DFT results

We ran r²SCAN ΔSCF on r²SCAN+rVV10 geometries on a surface O atom (bonded to Si, and to Si of the adsorbate; 0.3 Å below the adsorbate-free surface's top heavy atom) beside the adsorbed product of the step O-H* + Si(nPr)Cl3 → O-Si(nPr)Cl2* + HCl on SiO2(101) (α-cristobalite, single SiOH: 4.9 nm⁻²) (surface coverage 0.61 nm⁻²) (remark: its lab check passed, but had no case like this; the product may have lower forms) and found that its core-level O 1s binding energy (from the vacuum level of the adsorbate-free surface, calibrated to one measured line) is 538.18 eV, its core-level O 1s binding-energy shift (relative to the substrate's own line) is 0.20 eV, its initial-state part of the O 1s shift (relative to the substrate's own line) is 0.36 eV and its final-state (screening) part of the O 1s shift (relative to the substrate's own line) is -0.16 eV.